First-principles data

AuBi₂As, (11-20) slab, about 10 Å thick (on the ordered crystal's own axes), with Ni for the outermost Au
functional: hybrid DFT (HSE06)
calculated band gap: 0.00 eV

ZnTe (zinc telluride) (F-43m, No. 216)
functional: DSH
calculated widest gap near the Fermi level: 2.625 eV
calculated gap between filled and empty levels: 2.625 eV
expt.: band gap = 2.26 eV (298 K)

Sc₃Sb₂S (P-3m1, No. 164)
functional: SCAN+rVV10
remark: doubtful: it includes the strain energy of another functional's geometry
formation energy: -1.37 eV/atom

CdHgSSe (P3m1, No. 156), tellurium incorporated on the sulfur sublattice (Te_S) (next to 4 Cd), 1 in 9
functional: r2SCAN+rVV10
substitution energy: 0.71 eV

Hf₂CSe (R3m, No. 160)
functional: r2SCAN+SOC
density of states within about 0.4 eV of the Fermi level: 0.151 states/eV per atom

TlHgCl₃ (Pnma, No. 62), (0 0 1) face, 13.9 Å film
functional: HISS
remark: doubtful: it includes the strain energy of another functional's geometry
surface energy: 0.06 J/m2

Zr₂Co₃Si₄ (Cmce, No. 64), (1 1 0) face, 7.2 Å film
functional: HSE12
work function: 4.39 eV

InSb₂Se, free-standing 2D crystal
functional: TM
density of states within about 0.4 eV of the Fermi level: 0.420 states/eV per atom

ordered Hf₀.₅Zr₀.₅V₂ (F-43m, No. 216), tantalum incorporated on the hafnium sublattice (Ta_Hf), 1 in 4
functional: hybrid DFT (HSE06)
remark: doubtful: the cells may differ in a second way, such as a distortion that only some of them made, so their differences needn't come from the stated change
density of states within about 0.4 eV of the Fermi level: 1.468 states/eV per atom

HgF₂ (mercuric fluoride) (Fm-3m, No. 225), (1 1 0) face, 15.7 Å film
functional: r2SCAN+SOC
calculated band gap: 1.29 eV

Zn₂SnSi₂O₈ (C2/m, No. 12), neutral vacancy on the oxygen sublattice (V_O) (site 3 of 4), 26-atom cell
functional: DFT (r2SCAN)
mean outward shift of the defect site's first shell of neighbours: -0.258 Å
largest shift of a host atom: 0.258 Å

NiAuSn₄ (P4/mmm, No. 123), (1 0 1) face, 11.2 Å film
functional: hybrid DFT (HSE06)
remark: doubtful: it includes the strain energy of another functional's geometry
surface energy: 0.47 J/m2

RaZnPF (P4/nmm, No. 129), (1 0 0) face, 8.3 Å film
functional: hybrid DFT (HSE06)
calculated band gap: 1.89 eV

Tl5BiTe4 (C2/m), (110) surface, 8.8 Å film
functional: DFT (LDA)
electron affinity: 3.79 eV

Co₅Pt₄ (I4/mmm, No. 139), (1 1 0) face, 11.1 Å film
functional: MEAM (force field)
surface energy: 2.35 J/m2

Nb₆Ni₇, (10-11) slab, about 8 Å thick, with Zr for the outermost Nb
functional: hybrid DFT (HSE06)
density of states within about 0.2 eV of the Fermi level: 0.760 states/eV per atom

BaZrIr (P4/nmm, No. 129), (1 0 0) face, 11.7 Å film
functional: vdW-DF3-opt1
calculated band gap: 0.00 eV

Ni2Cu2Al3 (R3m), (11-20) surface, 6.7 Å film
functional: AM05
density of states within about 0.2 eV of the Fermi level: 0.683 states/eV per atom

Heusler HfNi₂Al (Fm-3m, No. 225), (1 1 0) face, 6.4 Å film
functional: WC
density of states within about 0.2 eV of the Fermi level: 0.534 states/eV per atom

V₆WGe (Amm2, No. 38)
functional: SCAN
density of states within about 0.4 eV of the Fermi level: 0.971 states/eV per atom

TiNi₂Al (Fm-3m, No. 225), (1 1 0) face, 6.2 Å film
functional: DFT (PBEsol)
work function: 4.25 eV

SrAl₂Se₄ (Cccm, No. 66), indium incorporated on the aluminum sublattice (In_Al), 1 in 16
functional: PBEsol+D3(BJ)
remark: doubtful: it includes the strain energy of another functional's geometry
substitution energy: 1.01 eV

Ba₂Ag₂Cu₂SeS₃ (Cm, No. 8)
functional: BEEF-vdW
formation energy: -0.96 eV/atom

Sc₃HfAl₈ (Cm, No. 8), neutral vacancy on the aluminum sublattice (V_Al) (site 2 of 4), 36-atom cell, from the pure elements
functional: BLYP
remark: doubtful: it includes the strain energy of another functional's geometry
formation energy: 1.51 eV

CsYCdBr6 (P312)
functional: DSH
calculated widest gap near the Fermi level: 6.565 eV
calculated gap between filled and empty levels: 6.565 eV

Hf₃Zr₃Co₄Si₆ (Amm2, No. 38), ruthenium incorporated on the cobalt sublattice (Ru_Co) (site 2 of 2), 1 in 12
functional: hybrid DFT (HSE06)
remark: doubtful: it includes the strain energy of another functional's geometry
substitution energy: -0.89 eV

Pt₄AuCu (P4/mmm, No. 123)
functional: PET-OMat-S (machine-learned potential)
formation energy: -0.03 eV/atom

AgGaTe2 (R3m), (11-20) surface, 4.4 Å film
functional: DFT (PBEsol)
electron affinity: 3.78 eV

ordered WS₁.₅Se₀.₅ (Pc, No. 7), free-standing 2D crystal, 2 layers
functional: HSE03
calculated band gap: 1.70 eV

Y4CuIn (P21/m)
functional: DFT (r2SCAN)
shortest distance between two atoms: 2.711 Å

Cs2LiAgBrCl3 (Pmm2)
functional: DFT (r2SCAN)
reflectance at 589 nm: 7.731 %
refractive index at 589 nm: 1.770
extinction coefficient at 589 nm: 0.000
refractive index at 193 nm: 2.182
extinction coefficient at 193 nm: 0.238

pyrochlore-type indium disilicate
functional: TPSS
calculated widest gap near the Fermi level: 2.223 eV
calculated gap between filled and empty levels: 2.223 eV